Calculated properties

M'-yttrium tantalate
functional: GGA-PBEsol
total energy with respect to the P-4m2 structure: -201.5 meV/atom

ZnCdTe2 (space group #160)
functional: GGA-PBE
total energy with respect to the P-4m2 structure: 7.23 meV/atom